Relaxed structures from a DFT study of perovskite BaTiO3 with 1 Sc for Ti and 1 interstitial H in 8 formula units; lowest arrangement found, stress-free

They can include metastable forms, forms that only their symmetry keeps from distorting, and reference structures, such as a clean host or a free molecule. Many lattices were held, and may come from another functional. Learned potentials proposed many of the starting structures, and made any amorphous part.

A crystal, started in the perovskite structure (8 Ba, 1 H, 24 O, 1 Sc and 7 Ti atoms), loosely relaxed in PBEsol with the lattice free:
41
Lattice="8.0917 -0.0069 0.0409 -0.0069 8.074 0.0046 0.0407 0.0046 7.9673" pbc="T T T"
Ba 3.996 4.054 0.041
Ba 3.987 8.046 0.033
O 2.078 1.958 0.102
O 6.08 1.95 0.052
Ba 8.085 4.054 0.105
O 2.021 6 0.078
O 6.097 5.987 0.105
Ba 8.073 8.051 0.089
O 0.038 1.974 2.042
O 4.118 1.963 2.014
Ti 1.913 2.089 2.03
O 2.028 3.973 2.033
O 0.034 6.001 2.03
O 4.107 6.001 2.04
Ti 1.904 6.101 1.979
Ti 5.991 6.112 1.984
O 2.02 7.955 2.027
Ti 5.937 2.077 2.138
O 6.078 3.933 2.067
O 6.081 7.969 2.063
O 2.104 1.949 3.928
Ba 8.064 4.046 4.046
Ba 3.981 4.142 3.99
O 2.03 6.006 4.024
Ba 3.953 7.937 3.955
Ba 8.054 8.057 4.038
O 5.967 1.953 4.059
O 6.108 5.99 4.074
H 4.564 1.955 5.004
O 4.17 1.959 5.928
Sc 2.021 1.997 5.997
O 8.068 1.956 6.011
O 2.069 4.082 6.019
O 0.057 6.014 6.024
Ti 1.909 6.031 5.976
O 4.159 6.008 6.041
Ti 6.005 6.131 5.985
O 2.068 7.942 6.023
O 6.144 3.942 6.078
O 6.121 7.974 6.066
Ti 6.256 2.103 6.184

A crystal, started in the perovskite structure (8 Ba, 1 H, 24 O, 1 Sc and 7 Ti atoms), relaxed in r2SCAN+rVV10 with the lattice free:
41
Lattice="8.155 0.0053 -0.0029 0.0051 7.9991 0.0222 -0.0028 0.0221 8.0705" pbc="T T T"
O 6.049 2.036 0.041
O 1.976 6.025 0.077
O 6.065 6.011 0.053
Ti 6.194 1.975 1.9
Ti 2.131 2.062 1.905
Ti 6.176 5.947 1.929
O 1.967 0.014 2.035
O 6.043 0.045 2.001
O 3.951 2.001 1.984
O 8.026 2.005 1.989
O 1.976 3.907 1.998
O 6.039 4.035 2.024
O 3.983 6.021 2.018
O 8.015 6.007 2.008
Ti 2.12 6.115 2.013
O 1.964 5.97 3.919
O 1.97 2.006 3.994
Ba 4.069 4.024 4.011
Ba 8.141 4.01 3.998
Ba 8.017 7.935 3.991
Ba 4.18 7.97 4.022
O 6.044 2.036 4.068
O 6.063 6.018 4.056
H 1.968 1.079 4.289
O 1.961 0.163 5.865
Ti 6.195 1.979 5.956
O 1.965 3.936 6.031
Ti 6.086 5.935 5.967
O 4.12 6.048 6.049
Sc 2.008 6.056 6.014
O 6.058 0.091 6.051
O 3.972 2.057 6.082
O 8.022 2.052 6.056
O 6.056 4.053 6.061
O 8.007 6.046 6.05
Ti 2.141 2.08 6.191
Ba 8.139 4.062 8.034
Ba 4.119 7.997 8.04
Ba 8.126 7.998 8.027
O 1.977 1.983 8.061
Ba 4.094 4.088 8.051

A crystal, started in the perovskite structure (8 Ba, 1 H, 24 O, 1 Sc and 7 Ti atoms), relaxed in r2SCAN+rVV10 with the lattice free:
41
Lattice="8.1514 -0.0053 0.012 -0.0054 7.9927 0.0152 0.0119 0.0151 8.0784" pbc="T T T"
O 1.969 6.057 0.07
Ti 2.128 1.945 1.914
O 6.045 0.04 1.96
O 1.97 0.097 2.036
O 3.949 2.014 1.967
O 8.027 2.016 1.985
O 1.975 3.998 2.005
O 6.035 4.024 1.972
Ti 2.115 5.924 2.019
O 3.976 6.004 1.999
O 8.009 5.996 1.996
Ti 6.194 1.954 2.066
Ti 6.169 5.918 2.064
O 6.045 2.017 3.946
O 1.964 6.012 3.916
O 6.059 5.998 3.948
O 1.976 2.03 3.998
Ba 4.168 7.934 4.037
Ba 8.014 7.91 4.039
Ba 4.086 3.997 4.051
Ba 8.133 3.989 4.061
H 1.977 1.104 4.291
O 1.969 0.168 5.88
O 6.063 0.071 6.022
O 1.97 3.937 6.036
O 6.06 4.03 6.025
Sc 2.01 6.047 6.027
O 4.123 6.028 6.024
O 8.005 6.025 6.032
O 3.976 2.043 6.072
Ti 6.199 1.961 6.145
O 8.029 2.031 6.058
Ti 6.086 5.925 6.138
Ti 2.145 2.073 6.205
O 6.057 2.036 8.018
O 6.066 6.009 8.033
O 1.987 2.007 8.071
Ba 4.1 4.044 8.079
Ba 8.144 4.032 8.088
Ba 4.109 7.96 8.074
Ba 8.132 7.965 8.089

A crystal, started in the perovskite structure (8 Ba, 1 H, 24 O, 1 Sc and 7 Ti atoms), relaxed in LDA with the lattice free:
41
Lattice="8.0148 0.0063 0.0017 0.006 7.8965 0.0287 0.0017 0.0287 7.969" pbc="T T T"
O 5.946 2.003 0.03
O 5.964 5.928 0.039
O 1.945 5.954 0.066
Ti 2.073 2.018 1.912
Ti 6.07 1.982 1.893
Ti 6.054 5.903 1.926
O 1.935 0.018 1.999
O 5.943 0.02 1.967
O 3.906 1.972 1.967
O 7.912 1.979 1.971
O 1.943 3.875 1.976
O 5.94 3.964 1.999
O 3.936 5.935 1.992
O 7.905 5.929 1.986
Ti 2.062 6.012 1.989
O 1.935 5.891 3.874
Ba 7.88 7.844 3.939
O 1.939 1.965 3.953
O 5.947 2.006 4.005
Ba 4.001 3.975 3.968
Ba 8.001 3.965 3.959
O 5.964 5.941 3.992
Ba 4.103 7.874 3.968
H 1.931 1.042 4.365
O 1.932 0.174 5.738
Ti 6.076 1.973 5.898
Ti 5.983 5.886 5.916
Sc 1.974 5.994 5.939
O 5.959 0.079 5.974
O 3.927 2.04 6.011
O 7.912 2.037 5.995
O 1.937 3.909 5.952
O 5.958 3.995 5.986
O 4.049 5.981 5.976
O 7.884 5.982 5.979
Ti 2.088 2.081 6.125
Ba 7.997 4.025 7.947
Ba 7.985 7.911 7.939
O 1.947 1.961 7.967
Ba 4.026 4.042 7.959
Ba 4.048 7.907 7.951

A crystal, started in the perovskite structure (8 Ba, 1 H, 24 O, 1 Sc and 7 Ti atoms), relaxed in PBEsol with the lattice free:
41
Lattice="8.1195 -0.0039 0.0133 -0.0039 7.9624 0.0225 0.0133 0.0224 8.0505" pbc="T T T"
O 1.964 1.962 0.02
Ba 4.078 4.002 0.034
Ba 8.102 3.991 0.043
Ba 4.089 7.901 0.03
Ba 8.088 7.907 0.044
O 1.961 6.032 0.09
O 6.021 0.022 1.975
O 1.96 0.072 2.047
Ti 2.118 1.919 1.951
O 3.941 1.992 1.987
O 8.001 1.996 2.004
O 1.967 3.966 2.019
O 6.01 3.993 1.993
Ti 2.105 5.891 2.039
O 3.969 5.969 2.02
O 7.985 5.962 2.017
Ti 6.168 1.941 2.084
Ti 6.143 5.89 2.084
O 1.954 5.971 3.93
O 1.967 2.001 4.01
O 6.021 1.999 3.965
O 6.036 5.967 3.97
Ba 7.983 7.868 4.05
Ba 4.073 3.971 4.068
Ba 8.107 3.962 4.077
Ba 4.156 7.895 4.053
H 1.963 1.075 4.388
O 1.96 0.167 5.839
O 6.039 0.06 6.024
O 1.961 3.924 6.041
O 6.037 4.006 6.028
Sc 2.005 6.024 6.032
O 4.104 6.002 6.03
O 7.98 6.001 6.039
O 3.969 2.035 6.084
Ti 6.175 1.951 6.148
O 8.006 2.023 6.069
Ti 6.065 5.9 6.141
Ti 2.137 2.071 6.22
O 6.033 2.024 8.022
O 6.043 5.98 8.038

A crystal, started in the perovskite structure (8 Ba, 1 H, 24 O, 1 Sc and 7 Ti atoms), relaxed in PBEsol with the lattice free:
41
Lattice="8.1231 0.0065 -0.0009 0.0062 7.9691 0.0288 -0.0008 0.0287 8.0421" pbc="T T T"
O 6.023 2.03 0.034
O 6.041 5.988 0.047
O 1.967 6.007 0.067
Ti 2.121 2.047 1.912
Ti 6.167 1.977 1.893
Ti 6.151 5.934 1.926
O 1.957 0.013 2.018
O 6.018 0.038 1.987
O 3.944 1.992 1.976
O 8 1.999 1.981
O 1.967 3.896 1.985
O 6.013 4.016 2.018
O 3.974 5.997 2.009
O 7.992 5.985 2
Ti 2.109 6.088 2.003
O 1.954 5.938 3.903
O 1.962 1.99 3.979
O 6.02 2.032 4.047
Ba 4.058 4.013 3.996
Ba 8.114 3.996 3.983
O 6.041 6.002 4.035
Ba 4.167 7.946 4.005
Ba 7.986 7.908 3.968
H 1.954 1.064 4.359
O 1.952 0.174 5.797
Ti 6.171 1.981 5.935
Ti 6.066 5.925 5.948
O 6.035 0.092 6.028
O 7.999 2.057 6.041
O 1.957 3.936 6.008
O 6.033 4.043 6.038
Sc 2.003 6.045 5.987
O 4.102 6.037 6.027
O 7.981 6.036 6.03
O 3.966 2.061 6.065
Ti 2.134 2.092 6.176
O 1.969 1.972 8.032
Ba 4.086 4.084 8.024
Ba 8.11 4.058 8.007
Ba 4.113 7.976 8.015
Ba 8.096 7.977 7.999
